First-principles data

Task: estimate the r2SCAN+rVV10 result for the reaction Ni(CO)4 → Ni(CO)3* + CO* (dissociative adsorption) on pristine Co(0001) surface (0.84 nm² cell).
Answer: transition-state interatomic distance of the Ni–C bond broken in the reaction 2.24 Å and lower bound on the magnitude of the imaginary frequency at the transition state 46 1/cm